Computed values

CsAgMnSe2 in I-4m2 | r2SCAN + spin-orbit coupling | magneto-crystalline anisotropy energy density K_MCA 0.028 MJ/m³ | magnetic anisotropy energy (MAE) 0.024 meV per magnetic atom
tetragonal GdZnSbO in P4/nmm | r2SCAN + spin-orbit coupling | magneto-crystalline anisotropy energy density K_MCA -0.13 MJ/m³ | magnetic anisotropy energy (MAE) -0.064 meV per magnetic atom
tetragonal LaCrAsO in P4/nmm | r2SCAN + spin-orbit coupling | magneto-crystalline anisotropy energy density K_MCA 0.29 MJ/m³
hexagonal LuFe6Sn6 in P6/mmm | r2SCAN + spin-orbit coupling | magneto-crystalline anisotropy energy density K_MCA -1.56 MJ/m³ | magnetic anisotropy energy (MAE) -0.37 meV per magnetic atom
tetragonal MgCo2IrC in P4/mmm | r2SCAN + spin-orbit coupling | magneto-crystalline anisotropy energy density K_MCA -2.22 MJ/m³ | magnetic anisotropy energy (MAE) -0.41 meV per magnetic atom
monoclinic RuRhPt6 in C2/m | r2SCAN + spin-orbit coupling | magneto-crystalline anisotropy energy density K_MCA 1.29 MJ/m³ | magnetic anisotropy energy (MAE) 0.48 meV per magnetic atom | μ₀H_K 11 T | κ (magnetic hardness) 4.41 | upper limit of the energy product 17 kJ/m³
Na3Cd2FeO6 in C2/m | r2SCAN + spin-orbit coupling | magneto-crystalline anisotropy energy density K_MCA 0.057 MJ/m³ | magnetic anisotropy energy (MAE) 0.051 meV per magnetic atom
tetragonal Co3Si in I4/mcm | r2SCAN + spin-orbit coupling | magneto-crystalline anisotropy energy density K_MCA 0.33 MJ/m³ | magnetic anisotropy energy (MAE) 0.029 meV per magnetic atom | μ₀H_K 3.1 T | κ (magnetic hardness) 2.38 | upper limit of the energy product 15 kJ/m³
tetragonal VFe5Si4 in P4/mmm | r2SCAN + spin-orbit coupling | magneto-crystalline anisotropy energy density K_MCA 0.027 MJ/m³ | magnetic anisotropy energy (MAE) 0.0088 meV per magnetic atom
VCrGeC in P-3m1 | r2SCAN + spin-orbit coupling | magneto-crystalline anisotropy energy density K_MCA -0.31 MJ/m³ | magnetic anisotropy energy (MAE) -0.091 meV per magnetic atom
VTc2O8 in C2/m | r2SCAN + spin-orbit coupling | magneto-crystalline anisotropy energy density K_MCA 0.27 MJ/m³ | magnetic anisotropy energy (MAE) 0.27 meV per magnetic atom
rhombohedral Ti2Se3 in R-3 | r2SCAN + spin-orbit coupling | magneto-crystalline anisotropy energy density K_MCA 0.0059 MJ/m³ | magnetic anisotropy energy (MAE) 0.0076 meV per magnetic atom
cubic dicesium lithium hexacyanochromate(III) in Fm-3m | r2SCAN + spin-orbit coupling | magneto-crystalline anisotropy energy density K_MCA -0.0026 MJ/m³ | magnetic anisotropy energy (MAE) -0.0050 meV per magnetic atom
hexagonal Co5Si3 in P63/mcm | r2SCAN + spin-orbit coupling | magneto-crystalline anisotropy energy density K_MCA 0.42 MJ/m³ | magnetic anisotropy energy (MAE) 0.045 meV per magnetic atom | μ₀H_K 1.6 T | κ (magnetic hardness) 1.13 | upper limit of the energy product 82 kJ/m³
Ti3VN4 in Cmmm | r2SCAN + spin-orbit coupling | magneto-crystalline anisotropy energy density K_MCA 0.0042 MJ/m³ | magnetic anisotropy energy (MAE) 0.0020 meV per magnetic atom
tetragonal TiMnNi2Ir2Al2 in P-4m2 | r2SCAN + spin-orbit coupling | magneto-crystalline anisotropy energy density K_MCA 0.11 MJ/m³ | magnetic anisotropy energy (MAE) 0.025 meV per magnetic atom
monoclinic BaFe(AsO4)2 in C2/m | r2SCAN + spin-orbit coupling | magneto-crystalline anisotropy energy density K_MCA 0.045 MJ/m³ | magnetic anisotropy energy (MAE) 0.047 meV per magnetic atom
monoclinic Ni8RhIr2 in C2/m | r2SCAN + spin-orbit coupling | magneto-crystalline anisotropy energy density K_MCA 5.53 MJ/m³ | magnetic anisotropy energy (MAE) 0.40 meV per magnetic atom | μ₀H_K 18 T | κ (magnetic hardness) 3.36 | upper limit of the energy product 123 kJ/m³
tetragonal CoNi4Pd3 in I4/mmm | r2SCAN + spin-orbit coupling | magneto-crystalline anisotropy energy density K_MCA -0.23 MJ/m³ | magnetic anisotropy energy (MAE) -0.029 meV per magnetic atom
tetragonal Mn2RhIr in I4/mmm | r2SCAN + spin-orbit coupling | magneto-crystalline anisotropy energy density K_MCA -7.86 MJ/m³ | magnetic anisotropy energy (MAE) -1.3 meV per magnetic atom
tetragonal CuZn2MnS4 in I-42m | r2SCAN + spin-orbit coupling | magneto-crystalline anisotropy energy density K_MCA -0.17 MJ/m³ | magnetic anisotropy energy (MAE) -0.17 meV per magnetic atom
RbGdSe2 in R-3m | r2SCAN + spin-orbit coupling | magneto-crystalline anisotropy energy density K_MCA 0.14 MJ/m³ | magnetic anisotropy energy (MAE) 0.11 meV per magnetic atom
tetragonal ZnRuSbO6 in P42nm | r2SCAN + spin-orbit coupling | magneto-crystalline anisotropy energy density K_MCA -1.90 MJ/m³ | magnetic anisotropy energy (MAE) -1.2 meV per magnetic atom
orthorhombic NbCoAs in Pnma | r2SCAN + spin-orbit coupling | magneto-crystalline anisotropy energy density K_MCA 0.55 MJ/m³ | magnetic anisotropy energy (MAE) 0.14 meV per magnetic atom | μ₀H_K 6.0 T | κ (magnetic hardness) 3.64 | upper limit of the energy product 10 kJ/m³